Simulation summary

1. orthorhombic Fe6In2Sn3Pb (space group Imm2): r2SCAN+rVV10 (remark: not the ground state; doubtful: it includes the strain energy of another functional's geometry) enthalpy of mixing ΔH_mix from the P6/mmm end members Fe3InSn2 and Fe3InPb2 6.869 meV atom⁻¹
2. orthorhombic Fe3InSnPb (space group Amm2): r2SCAN+rVV10 (remark: doubtful: it includes the strain energy of another functional's geometry) enthalpy of mixing ΔH_mix from the P6/mmm end members Fe3InSn2 and Fe3InPb2 9.212 meV atom⁻¹